the study of adsorption in BEEF-vdW (on RPBE's structures) gives the (111) face of Cu₄Al (P2₁3, cubic) a spread of the adsorption energy of S over BEEF-vdW's ensemble of 0.12 eV.
the study of adsorption in BEEF-vdW (on RPBE's structures) gives the (110) face of Cu₉Al₄ (P4̄3m, cubic) a spread of the adsorption energy of S over BEEF-vdW's ensemble of 0.17 eV.